Simulation summary

| compound | case | functional | remark | result |
|---|---|---|---|---|
| Si(001)-(2×1)-Cl surface | neutral Te atom on Si's site, lateral cell area of 2.36 nm² | rev-vdW-DF2//r2SCAN+rVV10 | r2SCAN+rVV10 missed its lab check | segregation energy from the ninth atomic layer to the second atomic layer (negative if favourable) -0.41 eV; segregation energy from the ninth atomic layer to the third atomic layer (between the dimer rows) (negative if favourable) -0.05 eV; segregation energy from the ninth atomic layer to the fourth atomic layer (between the dimer rows) (negative if favourable) -0.15 eV; segregation energy from the ninth atomic layer to the fourth atomic layer (under a dimer row) (negative if favourable) 0.01 eV; segregation energy from the ninth atomic layer to the sixth atomic layer (negative if favourable) 0.02 eV; segregation energy from the ninth atomic layer to the top atomic layer, with that site's Cl gone to the gas as ½ Cl2 (negative if favourable) 0.01 eV |
| clean Si(001)-2×1, with its top layer of P | neutral Sn atom on Si's site, lateral cell size 2.36 nm² | HSE06-D3(BJ)//r2SCAN+rVV10 | r2SCAN+rVV10 missed its lab check | segregation energy from the ninth atomic layer to the second atomic layer (negative if favourable) -0.55 eV; segregation energy from the ninth atomic layer to the third atomic layer (between the dimer rows) (negative if favourable) -0.49 eV; segregation energy from the ninth atomic layer to the fourth atomic layer (between the dimer rows) (negative if favourable) -0.34 eV; segregation energy from the ninth atomic layer to the fourth atomic layer (under a dimer row) (negative if favourable) 0.29 eV; segregation energy from the ninth atomic layer to the sixth atomic layer (negative if favourable) -0.01 eV |
| H-covered Si(001)-2×1 | neutral S atom on Si's site, 2.36 nm² cell | RPBE//r2SCAN+rVV10 | r2SCAN+rVV10 missed its lab check; the dopant has lost some of that site's bonds | segregation energy from the ninth atomic layer to the second atomic layer (negative if favourable) -0.21 eV |
| clean arsenic-terminated silicon (001) surface, 2×1 | neutral P atom on Si's site, lateral cell area of 2.36 nm² | r2SCAN+rVV10 | this method missed its lab check | segregation energy from the ninth atomic layer to the second atomic layer (negative if favourable) 0.36 eV; segregation energy from the ninth atomic layer to the third atomic layer (between the dimer rows) (negative if favourable) 0.30 eV; segregation energy from the ninth atomic layer to the third atomic layer (under a dimer row) (negative if favourable) -0.23 eV; segregation energy from the ninth atomic layer to the fourth atomic layer (between the dimer rows) (negative if favourable) 0.20 eV; segregation energy from the ninth atomic layer to the fourth atomic layer (under a dimer row) (negative if favourable) -0.13 eV; segregation energy from the ninth atomic layer to the sixth atomic layer (negative if favourable) 0.01 eV |